First-principles data

We ran WC on Nb2TiSi2C5 in P3m1 (remark: doubtful: it includes the strain energy of another functional's geometry) and found that its ΔE_f is 0.00 eV/atom.
When Mn2RuC6N6 in P-31m is calculated with WC (remark: doubtful: it includes the strain energy of another functional's geometry), the ΔE_f is 0.15 eV/atom.
We ran r2SCAN+D3(BJ)-ATM on SrSO in Imm2 and found that its ΔE_f is -1.98 eV/atom.
When BiAg3Rb2KSb in R3m is calculated with PET-OMat-S (machine-learned potential), the ΔE_f is -0.28 eV/atom.
We ran rev-vdW-DF2 on TeAsCl in P3m1 and found that its ΔE_f is -0.41 eV/atom.
When InGa3N2As2 in P3m1 is calculated with r²SCAN, the ΔE_f is -0.22 eV/atom.
We ran PET-MAD-S 1.6 (machine-learned potential) on Hg5Mg2STe6 in Cm and found that its ΔE_f is -0.47 eV/atom.
When Ni4FePt in Pmmm is calculated with MACE-MPA-0 (machine-learned potential), the ΔE_f is -0.09 eV/atom.
When AlPd7 in P-1 is calculated with HSE06 (remark: doubtful: it includes the strain energy of another functional's geometry), the ΔE_f is -0.43 eV/atom.
We ran SevenNet-l3i5 (machine-learned potential) on Co2FeTi2 in Immm and found that its ΔE_f is -0.26 eV/atom.
We ran SevenNet-l3i5 (machine-learned potential) on CrCu2Br6 in R3 (remark: doubtful: it includes the strain energy of another functional's geometry) and found that its ΔE_f is -0.58 eV/atom.
We ran SCAN+rVV10 on TiC in Cmmm and found that its ΔE_f is -0.23 eV/atom. When TiC (NaCl type, Fm-3m) is measured, the formation enthalpy is -183.8 kJ/mol.
We ran PBEsol on Zr4Co4AlGa in C2/m and found that its ΔE_f is -0.50 eV/atom.
We ran MACE-MPA-0 (machine-learned potential) on Al2In3P2Sb3 in R3m and found that its ΔE_f is -0.17 eV/atom.
When TaMoVO6 in P4_2nm is calculated with PBEsol (remark: not the ground state; doubtful), the ΔE_f is -2.42 eV/atom.
We ran rSCAN on GdMg2 in Fd-3m (remark: doubtful: it includes the strain energy of another functional's geometry) and found that its ΔE_f is -0.10 eV/atom.
We ran rSCAN on Mg2CdHgSeTe3 in Pm (remark: doubtful: it includes the strain energy of another functional's geometry) and found that its ΔE_f is -0.76 eV/atom.
When HfO2 in Pbca is calculated with LDA (remark: doubtful: it includes the strain energy of another functional's geometry), the ΔE_f is -3.96 eV/atom. Experiment gives HfO2 (monoclinic, P21/c) a formation enthalpy of -1144.7 kJ/mol (298 K).
We ran LDA on CdGeO3 in R-3c (remark: doubtful: it includes the strain energy of another functional's geometry) and found that its ΔE_f is -1.68 eV/atom.
When In2Sn2Te5 in P-3m1 (ordering with P-3m1 symmetry, 0% of pairs unlike) is calculated with r2SCAN+rVV10, the ΔE_f is -0.33 eV/atom.
When SnLa2Br2 in R-3m is calculated with optPBE-vdW, the ΔE_f is -1.64 eV/atom.
We ran vdW-DF3-opt1 on Ta2SiC in P63/mmc and found that its ΔE_f is -0.58 eV/atom.
When W2TaS2Se4 in P3m1 is calculated with SevenNet-l3i5 (machine-learned potential) (remark: doubtful: it includes the strain energy of another functional's geometry), the ΔE_f is -0.72 eV/atom.
When Ni4Co3Fe2 in C2/m is calculated with r²SCAN, the ΔE_f is -0.07 eV/atom.